According to r²SCAN, Tl2TiF6 (C2/m, no. 12) has a formation energy of -2.98 eV per atom.

At the r²SCAN level, Ti2V5W5Cd6 (P4mm, no. 99) shows a net magnetic moment of 0.00 μB per atom.